According to r2SCAN, a (100) slab of GaFeRh2 (P4/mmm, no. 123) has an E_ads(O) from r2SCAN of -0.64 eV.